Simulation summary

Crystal  System  Theory  Remark  Minimum energy thermochemically required for the reaction at 0 K [eV]
gas-phase dissociative ionization e⁻ + MoCl4(NMe2) → MoCl3(NMe2) + Cl⁺ + 2 e⁻  -  r2SCAN-D4//ωB97X-D3(BJ)  not checked against measurements  15.61
gas-phase dissociative electron attachment e⁻ + CF2=CH → CF2 + CH⁻  parent molecule: 2,2-difluorovinyl radical  CCSD(T)//ωB97X-D3(BJ)  not checked against measurements  3.59
gas-phase dissociative ionization e⁻ + SnMe2(tBu) → SnMe(tBu) + CH3⁺ + 2 e⁻  -  B2GP-PLYP-D3(BJ)//ωB97X-D3(BJ)  not checked against measurements  11.43
gas-phase dissociative ionization e⁻ + Ga(acac)2 → Ga(acac) + acac⁺ (rearranged) + 2 e⁻  acac: acetylacetonato  r2SCAN-D4//ωB97X-D3(BJ)  not checked against measurements  10.62
gas-phase dissociative ionization e⁻ + SbEtCl2 → SbCl2 + C2H5⁺ + 2 e⁻  -  PBE0-D3(BJ)//ωB97X-D3(BJ)  not checked against measurements  10.50
gas-phase dissociative ionization e⁻ + Si(O)MeF → SiMeF⁺ + O + 2 e⁻  -  PBE0-D3(BJ)//ωB97X-D3(BJ)  not checked against measurements  14.74
electron-attachment-induced cleavage of vapor-phase RuF2(CO) into neutral RuF(CO) and the atomic fluorine anion  -  r2SCAN-D4//ωB97X-D3(BJ)  not checked against measurements  1.17
gas-phase dissociative ionization e⁻ + SeMe(NCO) → Se(NCO) + CH3⁺ + 2 e⁻  -  PBE0-D3(BJ)//ωB97X-D3(BJ)  not checked against measurements  12.56
dipolar dissociation (DD) channel e⁻ + AlH2(NCO) → H⁻ + [AlH(NCO)]⁺ + e⁻ (gas phase)  -  PBE0-D3(BJ)//ωB97X-D3(BJ)  not checked against measurements  10.20
the gas-phase dissociative electron attachment e⁻ + In(NMe3) → In⁻ + NMe3  -  PBE0-D3(BJ)//ωB97X-D3(BJ)  not checked against measurements; an atom's spin-orbit lowering may be too small  0.04
gas-phase ion-pair formation e⁻ + MoOCl(OiPr) → MoCl(OiPr)⁺ + O⁻ + e⁻  -  PBE0-D3(BJ)//ωB97X-D3(BJ)  not checked against measurements  12.36
gas-phase dissociative electron attachment e⁻ + Nb(O)Me2 → NbMe2⁻ + O  -  CCSD(T)//ωB97X-D3(BJ)  not checked against measurements; some of this molecule's thresholds have a large triples correction; a ground state's spin is unsure  7.27